Calculated properties

formula, symmetry, case, theory, remark, formation energy E_f [eV]
HfPd2Cu, P4/mmm, "point defect V_{Pd}[0], 32-site supercell, all Δμ = 0 relative to the elemental phases", hybrid DFT (HSE06), doubtful: it includes the strain energy of another functional's geometry, 2.7
Ge5Si7, P-4m2, "point defect Ge_{Si}[0] (site 2 of 4), supercell size: 48 atoms, chemical potential limit: Ge-rich", PET-MAD-S 1.6 (machine-learned potential), -, 0.0
Zr2PdS4, I4_1/amd, "point defect S_{i}[0], 28-site supercell, all Δμ = 0 relative to the elemental phases", hybrid DFT (HSE06), doubtful: it includes the strain energy of another functional's geometry, 0.9
CoF2, Pa-3, "point defect V_{Co}[0], supercell size: 24 atoms, chemical potential limit: F-rich", DFT (r2SCAN), "not the ground state; doubtful: the run may have ended in a false, metastable or unconverged electronic or spin state", -6.3
La2ZrRh4Sb3, P-4m2, "point defect Zr_{Rh}[0] (site 3 of 3), 30-site supercell, all Δμ = 0 relative to the elemental phases", hybrid DFT (HSE06), doubtful: it includes the strain energy of another functional's geometry, 3.8
Ca2MgPd4Sb3, P-4m2, "neutral Mg-on-Pd antisite (site 2 of 3), 30-atom cell, from the pure elements", hybrid DFT (HSE06), doubtful: it includes the strain energy of another functional's geometry, 0.4
VB3, R-3m, "neutral B interstitial, 32-atom cell, V-rich", hybrid DFT (HSE06), doubtful: it includes the strain energy of another functional's geometry, 3.1
Ti6ZnTe2, P-62m, "point defect Zn_{Ti}[0] (11-fold site), 27-site supercell, all Δμ = 0 relative to the elemental phases", DFT (PBEsol), -, 1.3
Pb4S2SeTe, R-3m, "point defect Pb_{Te}[0], 32-site supercell, all Δμ = 0 relative to the elemental phases", DFT (PBEsol), -, 2.3
NiCuAl2, Cm, "point defect V_{Al}[0] (next to 9 Al and 3 Ni), 36-site supercell, all Δμ = 0 relative to the elemental phases", DFT (r2SCAN), -, 1.5
Ca3La5Se8, R-3m, "point defect V_{Ca}[0], 32-site supercell, all Δμ = 0 relative to the elemental phases", DFT (r2SCAN), -, 1.8
LaMnFeSi2, I-4m2, "point defect Si_{Mn}[0], 25-site supercell, all Δμ = 0 relative to the elemental phases", PET-OMat-S (machine-learned potential), -, 0.6
MoSi, P4/nmm, "point defect V_{Mo}[0], supercell size: 32 atoms, chemical potential limit: Mo-rich", DFT (r2SCAN), -, 3.5
CaSnN2, I-42d, "point defect Ca_{i}[0], 32-site supercell, all Δμ = 0 relative to the elemental phases", hybrid DFT (HSE06), doubtful: it includes the strain energy of another functional's geometry, 2.8
Mg3La3AuIn2, P31m, "point defect Mg_{In}[0], 27-site supercell, all Δμ = 0 relative to the elemental phases", r2SCAN+SOC, -, 1.6
TaAl2C2, P6_3/mmc, "point defect V_{C}[0], 40-site supercell, all Δμ = 0 relative to the elemental phases", PET-MAD-S 1.6 (machine-learned potential), -, 0.5